First-principles data

* orthorhombic Hg₂PbF₆ (space group Immm): r²SCAN bulk modulus 94 GPa
* trigonal Fe₁₈C₅ (space group P312): r²SCAN self-consistent anisotropy field in r2SCAN 1.9 T, self-consistent magnetic hardness κ in r2SCAN 0.68, self-consistent bound on the energy product in r2SCAN 890 kJ/m³, magnetisation μ0M in r2SCAN 2.11 T
* orthorhombic NiNbSi (space group Cmcm): r²SCAN volume 13.0 Å³/atom
* cubic Ta₃La₂NaO₁₁ (space group Pn3̄): r²SCAN bulk modulus 116 GPa
* GaSbSe (space group Pm): r²SCAN net magnetic moment 0.00 μB/atom
* monoclinic Ag₃As₂ (space group P2/m): r2SCAN+rVV10 density 8.26 g/cm³, energy above competing phases 18 meV/atom, cohesive energy 3.11 eV/atom, states at Fermi level 0.19 per eV per atom
* monoclinic Si₂CO₆ (space group C2/c): r2SCAN+rVV10 formation energy -2.46 eV/atom
* BaLa2MnO6 (space group P21): r2SCAN+U formation energy -3.08 eV/atom